Calculated properties

LAK on r2SCAN geometries gives a Ga atom (bonded to 4 O; to 5 O without the defect; 2.27 Å from the defect) at an O vacancy holding one H (charge -1; as H on metal; the missing O was bonded to 1 In, 2 Ga and 1 Zn; nearest metals Zn at 1.6 Å, In at 2.0 Å, Ga at 2.3 Å, In at 3.2 Å and Ga at 3.4 Å) in low-density non-crystalline InGaZnO4 (mass density 5.24 g/cm³) (remark: such values missed their lab check; a learned potential made the glass; it may ionize in a larger cell; metals trap two of the electrons, and in HSE06 such forms are almost never as stable as charge +1; the sign means little, as η is near 1) a NQCC C_Q for Ga-71 of -11.8 MHz.